Simulation summary

With DFT (r2SCAN), we obtain for Ag3(PO4)2 [P21/c] an effective mass of electrons along the crystallographic b axis of 1.5 m0, an electron effective mass at 19° from c* of 1.7 m0 and an effective mass m$_{n}$* for electrons 19° away from the a axis of 13 m0.
With r²SCAN+rVV10, we obtain for Rb3Nb2Br9 [P63/mmc] a m$_{e}$* in the ab plane of 26 m0 and an effective mass of electrons along the crystallographic c axis of 9.1 m0.
With r²SCAN+rVV10, we obtain for CH$_{10}$AlFN$_{2}$O$_{6}$P$_{2}$ [Cmcm] an electron mass parallel to the a-axis of 0.55 m0, an effective mass of electrons along the crystallographic c axis of 0.58 m0 and an effective mass of electrons along the crystallographic b axis of 0.59 m0.
With r²SCAN+rVV10, we obtain for Ba$_{2}$ScTe$_{5}$Y [Cmc2$_{1}$] an electron mass parallel to the a-axis of 0.29 m0, an effective mass of electrons along the crystallographic c axis of 0.49 m0 and an effective mass of electrons along the crystallographic b axis of 1.1 m0.
Calculations on BaCu8Mg2V6O26 [Pm] with DFT (r2SCAN) yield an electron mass parallel to the a-axis of 11 m0 and an effective mass of electrons along the crystallographic b axis of 24 m0.
With DFT (r2SCAN), we obtain for CFFrO$_{3}$Pb [P$\bar{6}$m2] a m$_{e}$* in the ab plane of 1.1 m0 and an effective mass of electrons along the crystallographic c axis of 0.30 m0.
Calculations on B$_{12}$FeH$_{12}$ [P$\bar{1}$] with r²SCAN+rVV10 yield an electron effective mass at 5° from the b axis of 19 m0 and an effective electron mass at 4° to the [10$\bar{1}$] direction of 37 m0.
Calculations on Cl$_{6}$RbSrV [P312] with r²SCAN+U+rVV10 yield a m$_{e}$* in the ab plane of 21 m0 and an effective mass of electrons along the crystallographic c axis of 7.3 m0.
With r²SCAN+rVV10, we obtain for C$_{6}$H$_{13}$N$_{3}$O$_{11}$P$_{2}$Zn$_{2}$ [P$\bar{1}$] an effective electron mass at 10° to the [10$\bar{1}$] direction of 33 m0 and an electron effective mass at 6° from the normal to the ac plane of 45 m0.
With r²SCAN+rVV10, we obtain for C$_{15}$H$_{14}$N$_{2}$OSe [P$\bar{1}$] a m$_{e}$* at 20° from c of 3.2 m0, a m$_{e}$* at 24° from the (100) plane normal of 7.3 m0 and an electron effective mass at 6° from the normal to the ac plane of 10 m0.
With r²SCAN+U+rVV10, we obtain for VI2Br [C2/m] an effective mass of electrons along the crystallographic b axis of 1.6 m0, an effective electron mass at 3° to the [101] direction of 3.1 m0 and an effective electron mass at 2° to the [10$\bar{1}$] direction of 12 m0.
Calculations on MgNi3F8 [R-3m] with r²SCAN+U+rVV10 yield a m$_{e}$* in the ab plane of 8.3 m0 and an effective mass of electrons along the crystallographic c axis of 8.3 m0.
With DFT (r2SCAN), we obtain for benitoite-type Ge$_{3}$O$_{9}$TaTl a m$_{e}$* in the ab plane of 2.6 m0 and an effective mass of electrons along the crystallographic c axis of 0.60 m0.
With r²SCAN+rVV10, we obtain for Cl$_{8}$Hg$_{2}$PdTl$_{2}$ [C2/m] an effective mass of electrons along the crystallographic b axis of 0.86 m0 and a m$_{e}$* at 13° from the (100) plane normal of 18 m0.
Calculations on F$_{6}$MgNb [C2/m] with DFT (r2SCAN) yield an effective mass of electrons along the crystallographic b axis of 8.9 m0 and a m$_{e}$* at 8° from c of 11 m0.
Calculations on LaO$_{6}$Sr$_{2}$W [P$\bar{1}$] with r²SCAN+U yield an electron effective mass at 17° from the normal to the ac plane of 0.68 m0 and an effective mass m$_{n}$* for electrons 17° away from the a axis of 0.98 m0.